DFT results

HSE06 on r²SCAN geometries predicts that a Zn atom (bonded to 4 O; 3.96 Å from the defect) at an O vacancy holding one H (charge -1; as H on metal; the missing O was bonded to 2 In and 2 Zn; nearest metals Zn at 1.9 Å, In at 1.9 Å, Zn at 2.4 Å, In at 2.6 Å and Zn at 3.0 Å) in amorphous In-Zn-O with In:Zn = 1:2 (remark: such values missed their lab check; a learned potential made the glass; it may ionize in a larger cell; metals trap two of the electrons, and in HSE06 such forms are almost never as stable as charge +1) has a ⁶⁷Zn NQCC (C_Q) of 25.0 MHz.
LAK on r²SCAN geometries predicts that a Zn atom (bonded to 4 O at 1.88 to 2.00 Å) in amorphous In-Ga-Zn oxide (In:Ga:Zn = 1:3:6) (defect-free, quenched sample 5) (remark: such values missed their lab check; a learned potential made the glass) has a ⁶⁷Zn NQCC (C_Q) of -18.9 MHz.